DFT results

compound; space group; method; result
TiCoRhSn; F-43m; r2SCAN meta-GGA; DOS at E_F with SOC 0.18 per eV per atom
UNaCl4; C2/m; r2SCAN+rVV10 shifted to the HSE06 gap; "calculated absorption edge offset above E_g 0.04 eV; lowest photon energy with direct absorption coefficient α_dir ≥ 10 μm⁻¹ 3.93 eV; coefficient of direct absorption for 589 nm light 0.00 per μm; η_max of an ideal 0.5 μm thick solar cell (direct transitions only) 17.0 %"
Cr2B; Pnma; r2SCAN meta-GGA; nearest-neighbour bond length d(Cr–B) 2.10 Å
Cr2VSi; P4_2/mmc; r2SCAN meta-GGA; "interband ε_2 at 3 eV 24; interband ε_2 at 5 eV 8.0"